Calculated properties

| Formula | Space group | System | Functional | Remark | Result |
|---|---|---|---|---|---|
| Ta2AgLiO6 | #146 | - | GGA-PBE | - | energy of formation -2.34 eV/atom |
| Al5Ga3N8 | #156 | P3m1 configuration, 12% heteroatomic pairs | GGA-PBE | doubtful: it includes the strain energy of another functional's geometry | energy of formation -1.17 eV/atom |
| RuTiO3 | #9 | - | GGA-PBE | - | energy of formation -1.97 eV/atom |
| WTiS2Se2 | P3m1 | at 1.5 GPa | vdW-DF-cx | - | volume 18.8 Å³/atom |
| AlIn3Sc2N6 | #25 | under 4 GPa pressure | GGA-PBEsol | - | mean electron mass 0.15 m_e |
| PbCdSn2S4 | C2/m | -2.25% biaxial strain in the (100) plane | MACE-MPA-0 (machine-learned potential) | - | volume 24.9 Å³/atom |
| Nb3TaN4 | #187 | - | PET-OMAD-S (machine-learned potential) | without LO-TO splitting | top optical phonon 597 cm-1 |
| Zr2CaBaO6 | #38 | - | revPBE | - | volume 14.9 Å³/atom |